| formula | case | theory | remark | result |
|---|---|---|---|---|
| gas-phase reaction Ti(NMe2)3(OCH2CF3) → Ti(NMe2)3 + OCH2CF3 | - | PBE0-D3(BJ) | - | Ti-O bond length to the leaving ligand in the reactant 1.841 Å; overall Wiberg-Mayer bond order between the leaving ligand and the rest of the complex 0.78; relaxed force constant of the cleaved bond, before cleavage 275 N/m; Bader charge of the leaving ligand in the reactant -0.69 e; bond snapping energy (electronic, unrelaxed fragments) 487 kJ mol⁻¹ |
| the gas-phase reaction Ti(OH)4 → Ti(OH)3 + OH | - | PBE0-D3(BJ) | - | Ti-O bond length to the leaving ligand in the reactant 1.802 Å; overall Wiberg-Mayer bond order between the leaving ligand and the rest of the complex 0.99; relaxed force constant of the cleaved bond, before cleavage 358 N/m; Bader charge of the leaving ligand in the reactant -0.59 e; bond snapping energy (electronic, unrelaxed fragments) 484 kJ mol⁻¹ |
| gas-phase reaction TiCp2(OiPr)2 → TiCp2(OiPr) + OiPr | - | PBE0-D3(BJ) | - | Ti-O bond length to the leaving ligand in the reactant 1.844 Å; overall Wiberg-Mayer bond order between the leaving ligand and the rest of the complex 0.90; relaxed force constant of the cleaved bond, before cleavage 232 N/m; Bader charge of the leaving ligand in the reactant -0.60 e; bond snapping energy (electronic, unrelaxed fragments) 348 kJ mol⁻¹ |
| gas-phase reaction Ti(C5Me5)(OMe)3 → Ti(C5Me5)(OMe)2 + OMe | - | PBE0-D3(BJ) | - | Ti-O bond length to the leaving ligand in the reactant 1.844 Å; overall Wiberg-Mayer bond order between the leaving ligand and the rest of the complex 0.87; relaxed force constant of the cleaved bond, before cleavage 297 N/m; Bader charge of the leaving ligand in the reactant -0.60 e; bond snapping energy (electronic, unrelaxed fragments) 410 kJ mol⁻¹ |
| gas-phase reaction Ti(SiH3)(OMe)3 → Ti(SiH3)(OMe)2 + OMe | - | PBE0-D3(BJ) | - | Ti-O bond length to the leaving ligand in the reactant 1.765 Å; overall Wiberg-Mayer bond order between the leaving ligand and the rest of the complex 1.03; relaxed force constant of the cleaved bond, before cleavage 431 N/m; Bader charge of the leaving ligand in the reactant -0.57 e; bond snapping energy (electronic, unrelaxed fragments) 455 kJ mol⁻¹ |
| gas-phase reaction TiI(OMe)3 → TiI(OMe)2 + OMe | - | PBE0-D3(BJ) | - | Ti-O bond length to the leaving ligand in the reactant 1.764 Å; overall Wiberg-Mayer bond order between the leaving ligand and the rest of the complex 1.06; relaxed force constant of the cleaved bond, before cleavage 386 N/m; Bader charge of the leaving ligand in the reactant -0.53 e; bond snapping energy (electronic, unrelaxed fragments) 439 kJ mol⁻¹ |
| gas-phase reaction Ti(OMe)3(OEt) → Ti(OMe)3 + OEt | - | PBE0-D3(BJ) | - | Ti-O bond length to the leaving ligand in the reactant 1.785 Å; overall Wiberg-Mayer bond order between the leaving ligand and the rest of the complex 0.99; relaxed force constant of the cleaved bond, before cleavage 370 N/m; Bader charge of the leaving ligand in the reactant -0.57 e; bond snapping energy (electronic, unrelaxed fragments) 460 kJ mol⁻¹ |
| the gas-phase reaction TiCl3(dmae) → TiCl3 + dmae | dmae: 2-dimethylaminoethoxo | PBE0-D3(BJ) | - | Ti-O bond length to the leaving ligand in the reactant 1.784 Å; Ti-N bond length to the leaving ligand in the reactant 2.407 Å; overall Wiberg-Mayer bond order between the leaving ligand and the rest of the complex 1.31; Bader charge of the leaving ligand in the reactant -0.41 e; bond snapping energy (electronic, unrelaxed fragments) 515 kJ mol⁻¹ |
| gas-phase reaction Ti(OiPr)4 → Ti(OiPr)3 + OiPr | - | PBE0-D3(BJ) | - | Ti-O bond length to the leaving ligand in the reactant 1.800 Å; overall Wiberg-Mayer bond order between the leaving ligand and the rest of the complex 0.95; relaxed force constant of the cleaved bond, before cleavage 338 N/m; Bader charge of the leaving ligand in the reactant -0.58 e; bond snapping energy (electronic, unrelaxed fragments) 438 kJ mol⁻¹ |
| gas-phase reaction Ti(OMe)3(OEt) → Ti(OMe)2(OEt) + OMe | - | PBE0-D3(BJ) | - | Ti-O bond length to the leaving ligand in the reactant 1.799 Å; overall Wiberg-Mayer bond order between the leaving ligand and the rest of the complex 0.94; relaxed force constant of the cleaved bond, before cleavage 328 N/m; Bader charge of the leaving ligand in the reactant -0.59 e; bond snapping energy (electronic, unrelaxed fragments) 430 kJ mol⁻¹ |
| gas-phase reaction Ti(NMe2)4(thf) → Ti(NMe2)4 + THF | thf: tetrahydrofuran | PBE0-D3(BJ) | a ligand is only loosely held | Ti-O bond length to the leaving ligand in the reactant 4.665 Å; overall Wiberg-Mayer bond order between the leaving ligand and the rest of the complex 0.00; Bader charge of the leaving ligand in the reactant -0.01 e; bond snapping energy (electronic, unrelaxed fragments) 29 kJ mol⁻¹ |
| gas-phase reaction TiCl4(thf) → TiCl4 + THF | thf: tetrahydrofuran | PBE0-D3(BJ) | - | Ti-O bond length to the leaving ligand in the reactant 2.215 Å; overall Wiberg-Mayer bond order between the leaving ligand and the rest of the complex 0.26; relaxed force constant of the cleaved bond, before cleavage 59 N/m; Bader charge of the leaving ligand in the reactant 0.06 e; bond snapping energy (electronic, unrelaxed fragments) 108 kJ mol⁻¹ |
| gas-phase reaction Ti(NEt2)(OMe)3 → Ti(NEt2)(OMe)2 + OMe | - | PBE0-D3(BJ) | - | Ti-O bond length to the leaving ligand in the reactant 1.802 Å; overall Wiberg-Mayer bond order between the leaving ligand and the rest of the complex 0.94; relaxed force constant of the cleaved bond, before cleavage 344 N/m; Bader charge of the leaving ligand in the reactant -0.60 e; bond snapping energy (electronic, unrelaxed fragments) 453 kJ mol⁻¹ |
| gas-phase reaction Ti(NMe2)3(OtBu) → Ti(NMe2)3 + OtBu | - | PBE0-D3(BJ) | - | Ti-O bond length to the leaving ligand in the reactant 1.802 Å; overall Wiberg-Mayer bond order between the leaving ligand and the rest of the complex 0.92; relaxed force constant of the cleaved bond, before cleavage 335 N/m; Bader charge of the leaving ligand in the reactant -0.62 e; bond snapping energy (electronic, unrelaxed fragments) 481 kJ mol⁻¹ |